DFT results

harmonic transition-state theory on r2SCAN+rVV10//rev-vdW-DF2 predicts that the reaction Al(CH3CH(CH2)CH3)3* + Ni(tmeda)Cl2* → Al(CH3CH(CH2)CH3)3Cl* + Ni(tmeda)Cl* on Al-terminated NiAl(100) (tmeda: tetramethylethylenediamine) (remark: the same calculation in rev-vdW-DF2 missed its lab check on barriers; only an estimate, as no saddle converged) has a log10 of the forward rate coefficient in s⁻¹ per surface site at 200 °C, for unit coverages of the reactants of -3.9, a log10 of the forward rate coefficient in s⁻¹ per surface site at 300 °C, for unit coverages of the reactants of -0.7, a log10 of the forward rate coefficient in s⁻¹ per surface site at 400 °C, for unit coverages of the reactants of 1.6 and a log10 of the reverse rate coefficient in s⁻¹ per surface site at 300 °C, for unit coverages of the reacting species of -0.3.